DFT results

Task: estimate the DFT (r2SCAN) result for NiAgCu2 (R3m) (remark: doubtful: it includes the strain energy of another functional's geometry).
Answer: E_f 0.17 eV atom⁻¹

Q: What does PET-OMat-S (machine-learned potential) give for monoclinic ordered HfSi0.75Ge0.25 (P2/m, #10)?
A: The E_f is -0.46 eV atom⁻¹.

Task: estimate the DFT (PBE) result for InBSb2 (P3m1).
Answer: E_f 0.45 eV atom⁻¹

Task: estimate the DFT (r2SCAN) result for GeSiO4 (C2221).
Answer: E_f -2.37 eV atom⁻¹

Q: What does SCAN give for a freestanding sheet of SSeW?
A: The E_f is -0.66 eV atom⁻¹.

Task: estimate the AM05 result for tetragonal MoRu2Ti (P4/mmm, #123) (remark: doubtful: it includes the strain energy of another functional's geometry).
Answer: E_f -0.24 eV atom⁻¹

Task: estimate the SevenNet-0 (machine-learned potential) result for tetragonal CN2Nb3Ru (I4mm, #107).
Answer: E_f -0.43 eV atom⁻¹

Q: What does PET-OMat-S (machine-learned potential) give for orthorhombic B2Fe2NiPd (Fmm2, #42)?
A: The E_f is -0.12 eV atom⁻¹.

Task: estimate the DFT (r2SCAN) result for tetragonal ordered Sr0.5Ca0.5TiO3 (I4mm, #107).
Answer: E_f -3.46 eV atom⁻¹

Task: estimate the DFT (PBE) result for orthorhombic Ge2O6SnTi (Amm2, #38).
Answer: E_f -1.71 eV atom⁻¹

Q: What does DFT (LDA) give for rock-salt TiN (Fm-3m) (remark: doubtful: it includes the strain energy of another functional's geometry)?
A: The E_f is -2.45 eV atom⁻¹.
In the lab, it shows a formation enthalpy of -336 kJ/mol, or -1.74 eV/atom (NaCl type, 298 K).

Task: estimate the MACE-MPA-0 (machine-learned potential) result for rhombohedral ordered Sn0.25Si1.25Ge0.5C (R3, #146).
Answer: E_f 0.25 eV atom⁻¹

Q: What does DFT (r2SCAN) give for Sc5YN6 (C2/m)?
A: The E_f is -2.12 eV atom⁻¹.

Task: estimate the DFT (LDA) result for tetragonal BaClCsI2 (P4/mmm, #123) (remark: doubtful: it includes the strain energy of another functional's geometry).
Answer: E_f -2.18 eV atom⁻¹

Task: estimate the MACE-MPA-0 (machine-learned potential) result for tetragonal HfNbO6Sr2 (P4/mmm, #123).
Answer: E_f -3.19 eV atom⁻¹

Task: estimate the MACE-MPA-0+D3(BJ) (machine-learned potential) result for rhombohedral KS2Y (R-3m, #166).
Answer: E_f -2.04 eV atom⁻¹

Q: What does AM05 give for CrB-type RhTh?
A: The E_f is -0.87 eV atom⁻¹.
When it is measured, the formation enthalpy is -232.6 kJ/mol, or -1.205 eV/atom (orthorhombic, 298 K).

Task: estimate the MACE-MPA-0 (machine-learned potential) result for rhombohedral Fe2Ni2Ru (R-3m, #166).
Answer: E_f 0.11 eV atom⁻¹

Task: estimate the DFT (r2SCAN) result for CuBiF4 (R-3m).
Answer: E_f -1.96 eV atom⁻¹

Task: estimate the DFT (PBE) result for tetragonal PdPt2Ti (P4mm, #99).
Answer: E_f -0.48 eV atom⁻¹

Q: What does DFT (PBE) give for Sr2HfSnO6 (P4/mmm) (remark: doubtful: it includes the strain energy of another functional's geometry)?
A: The E_f is -2.73 eV atom⁻¹.

Q: What does r²SCAN+D3(BJ) give for trigonal S4SnZr (P3m1, #156)?
A: The E_f is -1.22 eV atom⁻¹.

Q: What does PET-OMat-S (machine-learned potential) give for hexagonal Al2Cs3Ge3Nb (P-62m, #189)?
A: The E_f is 0.16 eV atom⁻¹.

Task: estimate the DFT (PBEsol) result for monoclinic CHfN2Ti2 (C2/c, #15).
Answer: E_f -1.64 eV atom⁻¹